| compound | case | theory | remark | energy change on moving the solute from a substitutional site in bulk W to the segregation site [eV] |
|---|---|---|---|---|
| Si at the Σ7 symmetric tilt grain boundary of bcc W with boundary plane (321) and tilt axis [-111] | replacing the most tightly squeezed tungsten atom, one solute atom for every 0.94 nm² | DFT (r2SCAN) | this method missed its lab check | -1.31 |